{"compound": "CoAl2", "space_group": "P4/mmm", "system": "neutral Co vacancy, 24-atom cell", "method": "DFT-r2SCAN", "average outward displacement of the defect's nearest neighbors [Å]": -0.003, "maximum atomic displacement in the host lattice [Å]": 0.042}
{"compound": "MgLa₂Y", "space_group": "P4mm", "system": "Y_La⁰ defect (next to 8 La and 4 Y), simulation box of 32 atoms", "method": "DFT-r2SCAN", "average outward displacement of the defect's nearest neighbors [Å]": 0.005, "maximum atomic displacement in the host lattice [Å]": 0.036}
{"compound": "Zr₂AuAl₃", "space_group": "R3̄m", "system": "V_Al⁰ defect, simulation box of 48 atoms", "method": "DFT-r2SCAN", "average outward displacement of the defect's nearest neighbors [Å]": -0.074, "maximum atomic displacement in the host lattice [Å]": 0.092}
{"compound": "Hf₂Zr₂Se₅Te₃", "space_group": "P3m1", "system": "V_Se⁰ defect (site 5 of 5), simulation box of 36 atoms", "method": "r2SCAN+D3(BJ)", "average outward displacement of the defect's nearest neighbors [Å]": 0.332, "maximum atomic displacement in the host lattice [Å]": 0.344}
{"compound": "CaTi2O4-type FeCr₂O₄", "system": "V_Cr⁰ defect, simulation box of 42 atoms", "method": "DFT-r2SCAN", "average outward displacement of the defect's nearest neighbors [Å]": 0.165, "maximum atomic displacement in the host lattice [Å]": 0.443}
{"compound": "Hf₂TiCu₄Si₄", "space_group": "C2/m", "system": "V_Si⁰ defect (next to 6 Cu, 2 Hf and 1 Ti), simulation box of 33 atoms", "method": "DFT-r2SCAN", "average outward displacement of the defect's nearest neighbors [Å]": -0.089, "maximum atomic displacement in the host lattice [Å]": 0.184}
{"compound": "TaWCN", "space_group": "P-6m2", "system": "neutral W vacancy (next to 6 C), 32-atom cell", "method": "DFT-r2SCAN", "average outward displacement of the defect's nearest neighbors [Å]": 0.097, "maximum atomic displacement in the host lattice [Å]": 0.181}
{"compound": "La3Co2In4", "space_group": "P3", "system": "neutral La-on-Co antisite (6-fold site), 27-atom cell", "method": "DFT-PBEsol", "average outward displacement of the defect's nearest neighbors [Å]": 0.382, "maximum atomic displacement in the host lattice [Å]": 0.424}